DFT results

With r2SCAN with semicore states, we obtain for a Zn atom (bonded to 5 O at 1.93 to 2.18 Å) in a-InGaZnO (In:Ga:Zn = 3:2:1) (defect-free quenched configuration #2) (remark: such values missed their lab check; a learned potential made the glass) a quadrupole coupling C_Q of ⁶⁷Zn of 26.8 MHz.